Simulation summary

| compound | symmetry | case | theory | volume [A^3/atom] |
|---|---|---|---|---|
| MgCd₂S₂Se | Imm2, orthorhombic | at 2 GPa | HSE | 24.8 |
| Ga3In2Bi5 | I-4m2 | - | r²SCAN | 34.6 |